First-principles data

CuAl2-type Ta₂Ni (101) surface, 5.7 Å film / EAM (force field) / γ_surf: 2.30 J/m^2
CaZrO₃ (11-20) surface (P3m1), 3.5 Å film / DFT (PBEsol) (remark: doubtful: it includes the strain energy of another functional's geometry) / γ_surf: 0.98 J/m^2